DFT results

Bi₃Se₂S₂ (#12) was studied in DFT (PBEsol), where its formation energy from the elements equals -0.28 eV atom⁻¹.
Within r2SCAN+rVV10, Cd₄MnTeSe₄ (#82) is found to have a shear modulus of 14 GPa and a tensile modulus of 39 GPa.
a BaMgSi(001) slab (#129) was studied in r2SCAN meta-GGA (remark: on (001), N next to Ba, H to Ba and Si), where its r2SCAN E_act for NH₃_ads dissociation equals 0.69 eV, its dissociative adsorption barrier of gas-phase NH₃ (r2SCAN) equals 0.21 eV and its ETS(NH₃ dissociation, r²SCAN) equals 0.208 eV.
Zn on In's site in CuAu-ordered InGaSb2 (P-4m2) was studied in the study of a defect (r2SCAN+rVV10, against HSE06's band edges), where its defect formation energy at mid-gap under the most favorable growth conditions equals -0.01 eV.